Simulation summary

r2SCAN+rVV10 with HSE06 band edges run on hexagonal Ti (10-11) on a chalcopyrite MgGeAs2 (110) substrate (remark: this method failed a lab check: a barrier's change between two metals on one substrate) finished: Schottky barrier height for electrons = 0.372 eV, Schottky barrier height for holes = 1.14 eV
r2SCAN+rVV10 with HSE06 band edges run on I4/mcm Zr2Si(101) on P63/mmc BN(0001) (remark: this method failed a lab check: a barrier's change between two metals on one substrate) finished: Schottky barrier height for electrons = 1.32 eV, Schottky barrier height for holes = 4.20 eV
r2SCAN+rVV10 with HSE06 band edges run on P-3m1 TiTe2(0001) on Fm-3m BaSe(100) (remark: this method failed a lab check: a barrier's change between two metals on one substrate) finished: Schottky barrier height for electrons = 2.18 eV, Schottky barrier height for holes = 0.489 eV
r2SCAN+rVV10 with HSE06 band edges run on hexagonal MnAs (10-10) on a cubic GaP (100) substrate, lattice match 2 (remark: this method failed a lab check: a barrier's change between two metals on one substrate) finished: Schottky barrier height for electrons = 1.50 eV, Schottky barrier height for holes = 0.708 eV
r2SCAN+rVV10 with HSE06 band edges run on cubic FeCo (110) on a tetragonal GeO2 (110) substrate (remark: this method failed a lab check: a barrier's change between two metals on one substrate) finished: Schottky barrier height for electrons = 0.673 eV, Schottky barrier height for holes = 3.08 eV
r2SCAN with HSE06 band edges run on MoN on a BeTe (001) substrate (remark: this method failed a lab check: a barrier's change between two contacts on one III–V crystal; this method failed a lab check: a barrier's change between two nitrides or other such compounds on Si or Ge) finished: Schottky barrier height for electrons = 2.08 eV, Schottky barrier height for holes = 0.328 eV
r2SCAN+rVV10 with HSE06 band edges run on Cmc21 MoP2(010) on Fm-3m CaS(100) (remark: this method failed a lab check: a barrier's change between two metals on one substrate) finished: Schottky barrier height for electrons = 1.71 eV, Schottky barrier height for holes = 1.68 eV
r2SCAN+rVV10 with HSE06 band edges run on Fm-3m Pt(111) on P63/mmc InGaO3(0001) (remark: this method failed a lab check: a barrier's change between two metals on one substrate) finished: Schottky barrier height for electrons = 1.61 eV, Schottky barrier height for holes = 1.68 eV
r2SCAN with HSE06 band edges run on TiSi on a SiGe (110) substrate finished: Schottky barrier height for electrons = 0.633 eV, Schottky barrier height for holes = 0.401 eV
r2SCAN with HSE06 band edges run on Y on a GaP (110) substrate (remark: this method failed a lab check: a barrier's change between two contacts on one III–V crystal; this method failed a lab check: a barrier's change between two nitrides or other such compounds on Si or Ge) finished: Schottky barrier height for electrons = 1.10 eV, Schottky barrier height for holes = 1.13 eV
r2SCAN+rVV10 with HSE06 band edges run on full-Heusler Co2FeAl (100) on a hexagonal BeO (10-10) substrate (remark: this method failed a lab check: a barrier's change between two metals on one substrate) finished: Schottky barrier height for electrons = 4.84 eV, Schottky barrier height for holes = 4.75 eV
r2SCAN with HSE06 band edges run on Tb on CdSe(10-10) (remark: this method failed a lab check: a barrier's change between two contacts on one III–V crystal; this method failed a lab check: a barrier's change between two nitrides or other such compounds on Si or Ge; 4f levels left out) finished: Schottky barrier height for electrons = -0.317 eV, Schottky barrier height for holes = 1.73 eV
r2SCAN+rVV10 with HSE06 band edges run on cubic TaN (100) on a cubic Xe (100) substrate (remark: this method failed a lab check: a barrier's change between two metals on one substrate) finished: Schottky barrier height for electrons = 1.42 eV, Schottky barrier height for holes = 5.55 eV
r2SCAN+rVV10 with HSE06 band edges run on Fm-3m AcH2(111) on Fm-3m SrF2(111) (remark: this method failed a lab check: a barrier's change between two metals on one substrate) finished: Schottky barrier height for electrons = 1.43 eV, Schottky barrier height for holes = 7.64 eV
r2SCAN+rVV10 with HSE06 band edges run on face-centered cubic Al (100) on a cubic CoCr2O4 (110) substrate (remark: this method failed a lab check: a barrier's change between two metals on one substrate) finished: Schottky barrier height for electrons = 1.56 eV, Schottky barrier height for holes = 2.30 eV
r2SCAN+rVV10 with HSE06 band edges run on orthorhombic BiTi8O7 (010) on an orthorhombic ZnCl2 (100) substrate (remark: this method failed a lab check: a barrier's change between two metals on one substrate) finished: Schottky barrier height for electrons = 1.86 eV, Schottky barrier height for holes = 3.71 eV
r2SCAN+rVV10 with HSE06 band edges run on P63/mmc Ru(10-11) on R3c LiTaO3(11-20) (remark: this method failed a lab check: a barrier's change between two metals on one substrate) finished: Schottky barrier height for electrons = 1.52 eV, Schottky barrier height for holes = 3.73 eV
r2SCAN+rVV10 with HSE06 band edges run on Ir (001) deposited on corundum-type Al2O3 (01−12) finished: Schottky barrier height for electrons = 4.53 eV
r2SCAN with hybrid band edges run on film of a-Al0.5Sn0.5O1.5N0.17 on GaN (remark: a learned potential made the glass; this method failed a lab check: barrier for electrons) finished: electron barrier from GaN into Al0.5Sn0.5O1.5N0.17 = 0.0510 eV
r2SCAN+rVV10 with HSE06 band edges run on hexagonal Zn (0001) on a hexagonal GaN (10-10) substrate (remark: this method failed a lab check: a barrier's change between two metals on one substrate) finished: Schottky barrier height for electrons = 1.10 eV, Schottky barrier height for holes = 2.10 eV
r2SCAN+rVV10 with HSE06 band edges run on rutile-type RuO2 (100) on an α-SrTa2O6 (100) substrate (remark: this method failed a lab check: a barrier's change between two metals on one substrate) finished: Schottky barrier height for electrons = 1.99 eV, Schottky barrier height for holes = 2.81 eV
r2SCAN+rVV10 with HSE06 band edges run on Pm-3m HfRu(110) on P42/mnm ZnF2(100) (remark: this method failed a lab check: a barrier's change between two metals on one substrate) finished: Schottky barrier height for electrons = 1.10 eV, Schottky barrier height for holes = 5.05 eV
r2SCAN+rVV10 with HSE06 band edges run on tetragonal Mo5Ge3 (110) on an α-GaF3 (10-14) substrate (remark: this method failed a lab check: a barrier's change between two metals on one substrate) finished: Schottky barrier height for electrons = 1.10 eV, Schottky barrier height for holes = 6.66 eV